| compound | symmetry | case | theory | remark | result |
|---|---|---|---|---|---|
| potassium lanthanum yttrium oxide K2LaYO4 | P2/m | - | SCAN+rVV10 | doubtful | electron effective mass 0.73 electron masses |
| Rh-Ir-Al compound Rh3IrAl4 | P4/mmm | - | SevenNet-0 (machine-learned potential) | - | formation energy -1.1 eV per atom |
| silver mercury indium sulfide AgHg2InS4 | Pmn21 | - | r2SCAN+SOC | doubtful: it includes the strain energy of another functional's geometry | formation energy -0.4 eV per atom |
| Ta2W3 | R-3m | -4.5% uniaxial strain along [0001] | DFT-r2SCAN | - | lattice constant a 4.618 Å; lattice constant c 13.30 Å; density 18.53 g/cm³; mean distance to the nearest neighbour 2.650 Å; shortest distance from Ta to its first shell of neighbours 2.660 Å; longest distance from Ta to its first shell of neighbours 2.820 Å |
| SrLaAg2Si2 | Pmma | on the lattice of SrLaZn2Si2 | r2SCAN+rVV10 | - | density of states within about 0.4 eV of the Fermi level 0.392 states/eV per atom |
| InGa6As3Sb4 | R3m | -2% biaxial strain in the (0001) plane | DFT-PBEsol | - | volume 26 Å³ per atom |
| calcium magnesium tin oxide CaMgSn2O6 | Pmn21 | on the lattice of CaMgTi2O6 | DFT-r2SCAN | - | mean distance to the nearest neighbour 2.021 Å; mean distance from the Sn site to its 6 nearest neighbours 2.014 Å |
| Ba2ZnWO6 | Fm-3m | - | MACE-MPA-0 (machine-learned potential) | - | bulk modulus 113 GPa |
| YPd5Al4 | P4/mmm | on the lattice of ScPd5Al4 | DFT-PBEsol | - | bulk modulus 176 GPa |
| ZrTiFe2Ir2Ga2 | P-4m2 | - | PET-OMat-S (machine-learned potential) | - | volume 14 Å³ per atom |
| sodium antimonate | Cmcm | -2% uniaxial strain along [010] | LAK | - | electron effective mass 0.42 electron masses |
| cadmium mercury zinc telluride Cd3Hg2ZnTe6 | P3m1 | +1.6% biaxial strain in the (0001) plane | DFT-HSE06 | - | calculated smallest direct gap 0.732 eV; energy relative to the unstrained cell 3.776 meV/atom; mean in-plane stress, positive in tension 1.170 GPa |